Within r²SCAN+rVV10, La5Se5S (space group C2/m, monoclinic) is found to have a calculated E_g of 0.00 eV.
Ba2ThS4 (space group Pbam, orthorhombic) was studied in r²SCAN+rVV10, where its formation energy from the elements equals -2.42 eV per atom.
CeGd2TaO7 (space group Cmcm, orthorhombic) was studied in r²SCAN+U, where its ⟨q_Bader⟩(Ce) equals 2.15 e, its ⟨q_Bader⟩(Gd) equals 2.17 e, its ⟨q_Bader⟩(Ta) equals 3.04 e and its ⟨q_Bader⟩(O) equals -1.36 e.
Within r²SCAN+rVV10, Cs2U3S8 (space group C2/m, monoclinic) is found to have an electron DOS effective mass of 3.7 m_0, an effective density of states in the conduction band at 300 K of 1.8e+20 cm^-3, a CB1–CB2 separation within the CBM spin channel of 0.25 eV, an energy of the opposite-spin conduction band minimum above the CBM of 0.32 eV, an effective mass of holes of 1.9 m_0 and a hole DOS mass m_dh of 3.0 m_0.